Computed values

formula & method & remark & thermochemical threshold energy at 0 K [eV] \\
\hline
gas-phase ion-pair formation e⁻ + InH2(SMe) → InH(SMe)⁺ + H⁻ + e⁻ & PBE0-D3(BJ)//ωB97X-D3(BJ) & not checked against measurements & 8.97 \\
gas-phase dipolar dissociation e⁻ + Ir(CO)(N₂) → Ir(CO)⁻ + N₂⁺ + e⁻ & PBE0-D3(BJ)//ωB97X-D3(BJ) & not checked against measurements; includes a large, rough spin-orbit shift & 15.76 \\
gas-phase ion-pair formation e⁻ + SnMe(vinyl) → Sn(vinyl)⁺ + CH3⁻ + e⁻ & ωB97M-V//ωB97X-D3(BJ) & not checked against measurements & 9.03 \\
the gas-phase dissociative electron attachment e⁻ + GaH2(NMe3) → GaH2⁻ + NMe3 & PBE0-D3(BJ)//ωB97X-D3(BJ) & not checked against measurements & -0.21 \\